Task: estimate the r²SCAN result for an In atom (bonded to 6 O; 3.80 Å from the defect) at an O vacancy holding two H (charge 0; as two H on metals; the missing O was bonded to 2 Ga and 1 Zn; nearest metals Ga at 1.7 Å, Ga at 1.9 Å, Zn at 2.0 Å, Zn at 3.8 Å and In at 3.9 Å) in non-crystalline InGaZnO4 (remark: not checked against measurements; a learned potential made the glass; with the core hole its sign may differ).
Answer: initial-state In 1s binding-energy shift (relative to its element's mean in the defect-free film) 0.30 eV and initial-state In 1s binding-energy shift (relative to the same atom without the defect) -0.01 eV